Calculated properties

As₄Se₄BrClI₂, sheet, +1.5% uniaxial strain along a shortest lattice vector | DFT-PBEsol (remark: doubtful: the k-points may have missed a band edge, or a crossing of bands) | effective mass of electrons 0.23 mₑ
PbMg₂I₆ in R3m | PBE+D3(BJ) | effective mass of electrons 0.64 mₑ